First-principles data

Within BEEF-vdW, tetragonal Al5Mn2V (I4/mmm) is found to have a DOS within ~0.2 eV of E_F of 0.433 states/eV per atom, a spin polarization around the Fermi energy of -40.46 % and a max. atomic spin moment m_s of 2.175 μB.
a (010)-oriented monoclinic NbTaO5 surface (P21/m) (9.6 Å film) was studied in HSE06@PBE, where its conduction band minimum below the vacuum level equals 3.29 eV.
The (010) surface of Mg5Rh6Si (Cmmm) (19.3 Å film) was studied in SOGGA, where its vacuum work function equals 4.15 eV.
An Au-for-Zn substitution in trigonal ZnPdY (P31m) (1 in 9) was studied in r²SCAN+SOC, where its substitution energy equals -0.56 eV.
a (100)-oriented orthorhombic Cd2OSe surface (Pnma) (15.0 Å film) was studied in DFT-HSE06, where its computed electronic band gap equals 0.82 eV.
The (001) surface plane of monoclinic iron chromium sulfide (FeCr2S4) (C2/m) (5.1 Å film) was studied in DFT-PBEsol (remark: doubtful: the result may have an error that comes from the set-up or the analysis), where its vacuum work function equals 5.31 eV.
tetragonal WNb2Ge2 (P4/mbm) was studied in DFT-PBEsol, where its heat of formation equals -0.28 eV atom⁻¹.
Within mBEEF, monoclinic MoZr2SnS8 (C2/m) is found to have a DOS within ~0.4 eV of E_F of 0.371 states/eV per atom.
When Nb3Au (phase not stated) is measured, the band gap is 0 eV (a metal, no gap). Nb3Au (P4/mmm) was studied in WC, where its computed electronic band gap equals 0.00 eV.
Within DFT-r2SCAN, tetragonal DyLiRb2Br6 (P4/mmm) is found to have a max. atomic spin moment m_s of 4.798 μB.
A Pb-for-Ta substitution in tetragonal MoTaN (P4/nmm) (1 in 8) was studied in r²SCAN-L, where its DOS within ~0.4 eV of E_F equals 0.329 states/eV per atom.
Ni4Cu3 (I4/mmm) was studied in DFT-PBEsol, where its DOS within ~0.4 eV of E_F equals 1.170 states/eV per atom, its spin polarization around the Fermi energy equals -39.86 % and its max. atomic spin moment m_s equals 0.438 μB.
Within vdW-DF-cx, the (100) surface of Cd2ZnS2Te (Imm2) (6.2 Å film) (remark: doubtful: the cells may differ in a second way, such as a distortion that only some of them made, so their differences needn't come from the stated change) is found to have an ionization potential of 5.42 eV.
tetragonal Ag2Pt9Ni3Ir2 (I4/mmm) was studied in PET-OMat-S (machine-learned potential), where its K_0 equals 209 GPa.
monoclinic BeSnPBi (Cc) was studied in DFT-HSE06, where its computed electronic band gap equals 0.39 eV.
Within DFT-PBEsol, a (100)-oriented tetragonal Hf4Se surface (I-42d) (4.1 Å film) is found to have a DOS within ~0.2 eV of E_F of 0.985 states/eV per atom.
Lu6IrO12 (R-3) was studied in r²SCAN+D3(BJ), where its atomic volume equals 12.6 Å³ per atom.
Within DFT-r2SCAN, monoclinic Au2Cu7Ti (C2/m) is found to have a DOS within ~0.4 eV of E_F of 0.432 states/eV per atom.
Within DFT-HSE06, a neutral Al-on-Pt antisite (site 2 of 3) in Sr2Pt4CuAl3 (P-4m2) (30-atom cell) is found to have a DOS within ~0.4 eV of E_F of 0.337 states/eV per atom.
A Sc-for-W substitution (site 1 of 2) in monoclinic tungsten trioxide (P21/c) (1 in 8) was studied in DD-RSH-CAM, where its computed gap between the highest occupied and lowest unoccupied levels equals 1.896 eV and its max. atomic spin moment m_s equals 0.820 μB.
Measurements on CdTe (F-43m) find a Poisson's ratio of 0.4 and a Debye temperature of 160 K (calorimetric, limit T to 0 K). Measurements on CdTe (zincblende, F-43m) find a longitudinal speed of sound of 3.35 km/s and a transverse speed of sound of 1.7 km/s (300 K). hexagonal cadmium telluride was studied in DFT-r2SCAN, where its elastic modulus C44 equals 11.34 GPa, its Poisson's ratio (Voigt–Reuss–Hill average) equals 0.349, its longitudinal acoustic velocity (polycrystalline average) equals 3.221 km s⁻¹, its transverse acoustic velocity v_T in polycrystalline form equals 1.553 km s⁻¹ and its Debye characteristic temperature from elastic data equals 158.4 K.
Within AM05, a Sb-for-Pb substitution in trigonal Pb2ScBa3O9 (P-3m1) (1 in 4) (remark: doubtful: it includes the strain energy of another functional's geometry) is found to have a substitution energy of -4.29 eV.
Ti3Pt (Pm-3n) was studied in AM05, where its DOS within ~0.4 eV of E_F equals 1.251 states/eV per atom.
monoclinic Ga2Na2O2SSe (Pm) was studied in HISS, where its computed widest DOS gap near the Fermi level E_F equals 4.110 eV and its computed gap between the highest occupied and lowest unoccupied levels equals 4.110 eV.